First-principles data

InB$_4$N$_2$P$_3$ (R3m, #160)
functional: MACE-MPA-0 (machine-learned potential)
remark: doubtful: it includes the strain energy of another functional's geometry
enthalpy of formation: -0.1 eV per atom

NpS$_2$ (P4/nmm, #129)
functional: MACE-MPA-0 (machine-learned potential)
enthalpy of formation: -1.3 eV per atom

YLaNa$_2$Se$_4$ (P2/m, #10)
functional: LDA
remark: doubtful: it includes the strain energy of another functional's geometry
enthalpy of formation: -1.7 eV per atom

Al$_4$InAs$_4$Sb (R3m, #160)
functional: PBEsol
enthalpy of formation: -0.3 eV per atom